Formula & Theory & Remark & Result \\
\hline
K(110)/CuGaTe$_{2}$(110) stack & r²SCAN+rVV10 & this method failed a lab check: work of separation & work of interfacial separation 1.05 J/m² \\
hexagonal C(0001)/YGa$_{2}$(0001) stack & r²SCAN+rVV10 & - & work of interfacial separation 1.91 J/m²; d$_{min}$ (film–substrate) 2.64 Å; contact potential 0.341 eV \\
NdSb(100)/Ho(10$\bar{1}$1) stack & r²SCAN+rVV10 & - & work of interfacial separation 1.86 J/m²; d$_{min}$ (film–substrate) 3.05 Å; contact potential 0.708 eV \\
tetragonal MoO$_{2}$(100)/Sc$_{2}$Si$_{2}$O$_{7}$(110) stack & r²SCAN+rVV10 & this method failed a lab check: work of separation & work of interfacial separation 1.03 J/m² \\
Cmcm ScSi(001) on Pnma IrGe(001), fit 4 & r²SCAN+rVV10 & - & work of interfacial separation 2.84 J/m²; d$_{min}$ (film–substrate) 2.27 Å; contact potential -1.09 eV \\
Ni$_{2}$In$_{3}$(01$\bar{1}$1)/InSe(0001) [P6$_{3}$/mmc] stack & r²SCAN+rVV10 & this method failed a lab check: work of separation & work of interfacial separation 0.426 J/m² \\
BaNbO$_{3}$(110)/Cu(110) stack, fit 4 & r²SCAN+rVV10 & - & work of interfacial separation 1.31 J/m²; d$_{min}$ (film–substrate) 1.95 Å; contact potential -1.58 eV \\
Nb(110)/NbTe$_{4}$(100) stack & r²SCAN+rVV10 & - & work of interfacial separation 1.99 J/m²; d$_{min}$ (film–substrate) 2.65 Å; contact potential -0.137 eV \\
RbCaF$_{3}$(100)/KHgF$_{3}$(100) stack, fit 2 & r²SCAN+rVV10 & - & work of interfacial separation 0.979 J/m²; d$_{min}$ (film–substrate) 2.41 Å; interfacial dipole energy -0.609 eV \\
RbLuS$_{2}$(0001)/Cu$_{2}$SiSe$_{3}$(010) stack & r²SCAN+rVV10 & - & work of interfacial separation 0.483 J/m²; d$_{min}$ (film–substrate) 3.29 Å; interfacial dipole energy -3.50 eV \\
BaMoO$_{4}$(001)/AlGaAs$_{2}$(001) [zincblende (100)] stack & r²SCAN+rVV10 & - & work of interfacial separation 0.760 J/m²; d$_{min}$ (film–substrate) 2.10 Å; interfacial dipole energy -1.56 eV \\
Pm-3m TiRu(110) on P42/nmc ZrO2(100) & r²SCAN+rVV10 & this method failed a lab check: work of separation & work of interfacial separation 2.07 J/m² \\
Ir(110)/GaAs(110) stack & r²SCAN+rVV10 & this method failed a lab check: work of separation & work of interfacial separation 3.40 J/m² \\
cubic ZrO$_{2}$(110)/MgO(100) stack, fit 2 & r²SCAN+rVV10 & - & work of interfacial separation 1.03 J/m²; d$_{min}$ (film–substrate) 2.25 Å; interfacial dipole energy 0.501 eV \\
La$_{2}$Si$_{2}$O$_{7}$(011)/hexagonal MoS$_{2}$(0001) stack & r²SCAN+rVV10 & - & work of interfacial separation 0.345 J/m²; d$_{min}$ (film–substrate) 3.13 Å; interfacial dipole energy -0.580 eV \\
I-4 ZnIn2Te4(100) on Fm-3m LiI(100) & r²SCAN+rVV10 & - & work of interfacial separation 0.165 J/m²; d$_{min}$ (film–substrate) 3.12 Å; interfacial dipole energy 0.0184 eV \\